DFT results

* monoclinic CsRb<sub>2</sub>Hf<sub>3</sub>Ge<sub>3</sub>TaO<sub>16</sub>(1 1 0) surface [Cm, no. 8]: r²SCAN surface energy 0.7 J/m²
* monoclinic MoReSi<sub>2</sub>(1 1 1) surface [P2<sub>1</sub>, no. 4]: r²SCAN surface energy 2.4 J/m²